With DFT-HSE06, we obtain for LiFeS2 (Cm) a theoretical smallest direct gap of 2.18 eV.
With r2SCANh, we obtain for lithium hexafluoromanganate(IV) (P4$_{2}$/mnm) a theoretical smallest direct gap of 4.74 eV and a density of 3.37 g/cm^3.
Calculations on FeMoO4 (F-43m) with DFT-HSE06 yield a theoretical smallest direct gap of 1.69 eV.
With DFT-HSE06, we obtain for Sr$_{3}$Cu$_{2}$AuAs$_{3}$ (Cmcm) a theoretical smallest direct gap of 0.62 eV.
Calculations on Ti$_{2}$SiO$_{6}$ (Fdd2) with DFT-r2SCAN yield a theoretical smallest direct gap of 3.46 eV.
Calculations on NiFeVO4 (Cm) with r2SCAN+U yield a theoretical smallest direct gap of 0.51 eV.
With r2SCANh, we obtain for Na$_{2}$TiTeO$_{6}$ (R3) a theoretical smallest direct gap of 4.31 eV, a density of 4.30 g/cm^3 and a ΔE vs. competing phases of -40 meV atom⁻¹.
With DFT-HSE06, we obtain for vacancy-ordered double perovskite Cs2TeBr6 (Fm-3m) a theoretical smallest direct gap of 2.89 eV.
With PBE0, we obtain for RbK3Cl4 (Im-3m) a theoretical smallest direct gap of 6.91 eV and a density of 2.51 g/cm^3. When K0.75Rb0.25Cl (alloy, rock salt, Fm-3m) is measured, the density is 2.218 g/cm³ (300 K, X-ray density).
Calculations on Cu2Zn2Al4Te9 (C2) with DFT-HSE06 yield a theoretical smallest direct gap of 2.43 eV.
With DFT-r2SCAN, we obtain for Mn$_{3}$SeS$_{2}$ (Cmcm) a theoretical smallest direct gap of 1.60 eV.
With r2SCAN+rVV10, we obtain for SnTaOF$_{5}$ (P$\bar{1}$) a theoretical smallest direct gap of 3.82 eV.
With DFT-r2SCAN, we obtain for magnesium dihydride (Pbca) a theoretical smallest direct gap of 2.58 eV.
With DFT-HSE06, we obtain for Li$_{3}$NbS$_{4}$ (P$\bar{4}$3m) a theoretical smallest direct gap of 4.07 eV.
Calculations on TeSe5 (C2) with DFT-HSE06 yield a theoretical smallest direct gap of 1.03 eV.
Calculations on TlLuO$_{2}$ (R$\bar{3}$m) with r2SCANh yield a theoretical smallest direct gap of 2.19 eV, a theoretical band gap including spin-orbit coupling of 1.76 eV, a density of 10.62 g/cm^3 and a ΔE vs. competing phases of 111 meV atom⁻¹.
With DFT-HSE06, we obtain for Li$_{3}$RhO$_{3}$ (P1) a theoretical smallest direct gap of 3.70 eV.
With HSEsol, we obtain for RbCdSb (P6$_{3}$/mmc) a theoretical smallest direct gap of 0.66 eV, a density of 4.86 g/cm^3 and a ΔE vs. competing phases of 20 meV atom⁻¹.
With DFT-HSE06, we obtain for rubidium tin tribromide (Pnma) a theoretical smallest direct gap of 1.56 eV.
Calculations on thallium monoiodide (R$\bar{3}$) with DFT-HSE06 yield a theoretical smallest direct gap of 2.75 eV. Experiment gives TlI (Cmcm) a band gap of 2.79 eV.
With DFT-HSE06, we obtain for AgHgOBr (Pmma) a theoretical smallest direct gap of 1.84 eV.
Calculations on NaBiF6 (R-3) with DFT-r2SCAN yield a theoretical smallest direct gap of 3.94 eV.
Calculations on LiDyS$_{2}$ (P$\bar{3}$m1) with DFT-HSE06 (remark: 4f levels left out) yield a theoretical smallest direct gap of 3.34 eV.
Calculations on KNaY2Te4 (R-3m) with DFT-HSE06 yield a theoretical smallest direct gap of 2.99 eV.
With r2SCANh, we obtain for LaAgO$_{2}$ (R$\bar{3}$m) a theoretical smallest direct gap of 4.14 eV, a density of 5.97 g/cm^3 and a ΔE vs. competing phases of -1 meV atom⁻¹.
With DFT-r2SCAN, we obtain for Ra$_{2}$LuNbO$_{6}$ (Fm$\bar{3}$m) a theoretical smallest direct gap of 3.53 eV.
With DFT-HSE06, we obtain for LiCdSb (F-43m) a theoretical smallest direct gap of 0.69 eV.
Calculations on Cs$_{2}$AgPS$_{4}$ (P$\bar{1}$) with DFT-HSE06 yield a theoretical smallest direct gap of 3.55 eV.
With DFT-HSE06, we obtain for Tl4TeO5 (P21) a theoretical smallest direct gap of 2.74 eV.
Calculations on Ca$_{2}$PtH$_{5}$ (Cmmm) with DFT-r2SCAN yield a theoretical smallest direct gap of 1.00 eV.
With DFT-HSE06, we obtain for CuTeCl (P4122) a theoretical smallest direct gap of 1.88 eV. When CuTeCl (I41/amd) is measured, the optical gap is 1.4 eV (single crystal, 298 K, spectral reflectance).
Calculations on NbBr$_{2}$Cl$_{2}$ (P$\bar{1}$) with DFT-HSE06 yield a theoretical smallest direct gap of 1.45 eV.